Calculated properties

* SrCaP₄O₈ (space group Cm, no. 8): MACE-MPA-0+D3(BJ) (machine-learned potential) E_form -2.18 eV per atom
* RuNi₃Ge₂Si₂ (space group Amm2, no. 38), uniaxial strain ε = -1% along [010]: r2SCAN meta-GGA calculated band gap 0.00 eV
* Cu₄CdHgSn₂Te₈ (space group Amm2, no. 38), under 2 GPa: SOGGA mean atomic volume 28.1 Å3/atom
* LiScTaCoCu2Al3 (space group Pm), +1.6% biaxial strain in the (001) plane: GGA-PBEsol density of states within about 0.2 eV of the Fermi energy 0.711 states/eV per atom, E_strain 3.130 meV atom⁻¹, avg. in-plane stress (+ = tension) 1.955 GPa
* VCo₂Pb (space group Fm-3m, no. 225): HSE12s (remark: doubtful; without LO-TO splitting) highest Γ-point phonon frequency 197 cm^-1
* Se2I (space group C2/m): B1WC calculated band gap 0.97 eV
* MoMnIrGe (space group F-43m, no. 216), uniaxial strain ε = -1% along [001]: DFT-LDA mean atomic volume 13.3 Å3/atom
* In₂AlBN₄ (space group R3m, no. 160): HSE06 hybrid DFT calculated direct gap E_g,dir 1.745 eV